First-principles data

tetragonal Ba<sub>2</sub>Pb<sub>4</sub>TiO<sub>8</sub> (#139)
functional: LAK
calculated energy gap: 0.77 eV

hexagonal SrCuSb (#194)
functional: vdW-DF-cx
average volume per atom: 25.3 Å^3/atom

Fe5Sn4Si (P4/mmm)
functional: HSE
mean density of states in a window of roughly ±0.2 eV centred on E<sub>F</sub>: 0.349 states/eV per atom
spin polarization near E<sub>F</sub>: -41.37 %
maximum local spin moment: 2.189 μB

tetragonal ordered Hf<sub>0.5</sub>Zr<sub>0.25</sub>Ti<sub>0.25</sub>O<sub>2</sub> (#111)
functional: r²SCAN
ΔE<sub>f</sub>: -3.72 eV/atom

orthorhombic ZnPb<sub>3</sub>O<sub>4</sub> (#38)
functional: vdW-DF3-opt2
hole effective mass (harmonic mean over directions): 1.830 m_0

trigonal Hf<sub>2</sub>SnS<sub>5</sub>Te (#156), +3% isotropic strain within the (0001) plane
functional: rev-vdW-DF2
mean density of states in a window of roughly ±0.2 eV centred on E<sub>F</sub>: 0.113 states/eV per atom
ΔE vs. the undeformed cell: 15.65 meV/atom
half-trace of the in-plane stress tensor (compression negative): 3.613 GPa

rhombohedral LiFeSn<sub>2</sub>O<sub>6</sub> (#146), parallel (FM) spin order
functional: SCAN+rVV10
calculated energy gap: 1.71 eV

monoclinic LaBiO<sub>4</sub> (#15)
functional: SOGGA11
remark: doubtful: it includes the strain energy of another functional's geometry
ΔE<sub>f</sub>: -1.62 eV/atom

triclinic C<sub>6</sub>H<sub>8</sub>B<sub>2</sub>O<sub>4</sub> (#2)
functional: HSE06+D3(BJ)
m<sub>e</sub>*: 1.56 m_0

cubic MoMg<sub>6</sub> (#225)
functional: GGA-PBEsol
average volume per atom: 21.7 Å^3/atom

Mg3ZnS4 (P-43m)
functional: DFT-LDA
average volume per atom: 21.1 Å^3/atom

rhombohedral ordered Cd<sub>0.6</sub>Zn<sub>0.4</sub>S<sub>0.2</sub>Te<sub>0.8</sub> (#160)
functional: GGA-PBEsol
remark: doubtful: the gap is so narrow that the bands may be crossed or inverted
calculated energy gap: 0.13 eV

rhombohedral CdMoF<sub>6</sub> (#148), -0.8% isotropic strain within the (0001) plane
functional: PET-OMat-S (machine-learned potential)
remark: doubtful: it relaxed to a cell whose proportions differ from the given one's by over 8%
average volume per atom: 16.7 Å^3/atom

rhombohedral Sn<sub>3</sub>Zn<sub>2</sub>Te<sub>5</sub> (#166)
functional: PET-MAD-S 1.6 (machine-learned potential)
average volume per atom: 28.5 Å^3/atom

orthorhombic Ta<sub>3</sub>ZnN (#63), under an applied pressure of 6 GPa
functional: HSE
mean density of states in a window of roughly ±0.2 eV centred on E<sub>F</sub>: 0.271 states/eV per atom

monoclinic Co<sub>4</sub>PdPt<sub>3</sub> (#8)
functional: PET-OMat-S (machine-learned potential)
average volume per atom: 13.4 Å^3/atom